Within r²SCAN shifted to the HSE06 gap, Sr<sub>2</sub>CdNpO<sub>6</sub> (space group P2<sub>1</sub>/c) is found to have a principal refractive index at 589 nm (axis inclined 14° to c) of 2.07, an index of refraction along b at a wavelength of 589 nm of 2.08 and a n (λ = 589 nm, E at 21° to a) of 2.09.

Ga<sub>2</sub>PaBr<sub>6</sub> (space group R-3) was studied in r²SCAN+rVV10 shifted to the HSE06 gap, where its RI at 589 nm (polarization ⊥ c) equals 1.98 and its n (E ∥ c, λ = 589 nm) equals 1.99.

Within r²SCAN+U shifted to the HSE06 gap, TlMnCrO<sub>6</sub> (space group C2) is found to have a n (λ = 589 nm, E at 18° to a) of 2.61, an index of refraction along b at a wavelength of 589 nm of 2.73 and a principal refractive index at 589 nm (axis inclined 19° to c) of 3.38.

Within r²SCAN shifted to the HSE06 gap + spin-orbit coupling, Na6Pb3P4S16 (space group R3m) is found to have a RI at 589 nm (polarization ⊥ c) of 2.51 and a n (E ∥ c, λ = 589 nm) of 2.41.

CsNaSnO<sub>3</sub> (space group Cmcm) was studied in r²SCAN shifted to the HSE06 gap, where its refractive index n along [100] at λ = 589 nm equals 1.80, its index of refraction along b at a wavelength of 589 nm equals 1.80 and its n (E ∥ c, λ = 589 nm) equals 1.85.

Within r²SCAN+rVV10 shifted to the HSE06 gap, Pr(ClO<sub>3</sub>)<sub>3</sub>·2H<sub>2</sub>O (space group P2<sub>1</sub>2<sub>1</sub>2<sub>1</sub>) is found to have a refractive index n along [100] at λ = 589 nm of 1.76, an index of refraction along b at a wavelength of 589 nm of 1.68 and a n (E ∥ c, λ = 589 nm) of 1.66.

FrCrV2O7 (space group P2/c) was studied in r²SCAN+U shifted to the HSE06 gap, where its principal refractive index at 589 nm (axis inclined 48° to c) equals 2.11, its n (λ = 589 nm, E at 38° to a) equals 2.20 and its index of refraction along b at a wavelength of 589 nm equals 2.31.

Bi<sub>2</sub>SiO<sub>5</sub> (space group C2/c) was studied in r²SCAN shifted to the HSE06 gap, where its refractive index (589 nm, nearly ⊥ bc plane) equals 2.16, its index of refraction along b at a wavelength of 589 nm equals 2.17 and its principal refractive index at 589 nm (axis inclined 4° to c) equals 2.21.